Simulation summary

Formula; Space group; Case; Functional; Electron affinity χ [eV]; observed
HfO2; P42/nmc; (100) surface, 8.8 Å film; MS2; 1.74; HfO2 (phase not stated): electron affinity = 2.5 eV